{"compound": "Hf5Zr5Sb6", "space_group": "Amm2", "method": "r²SCAN", "n(Sb 5p) per atom summed over filled states": 3.5, "occupied Sb 5p band centre relative to EF [eV]": -4.17}
{"compound": "Ca2Pd21Si6", "space_group": "Fm-3m, cubic", "method": "r²SCAN", "second-order elastic constant C11 [GPa]": 215, "second-order elastic constant C12 [GPa]": 128, "second-order elastic constant C44 [GPa]": 46.5}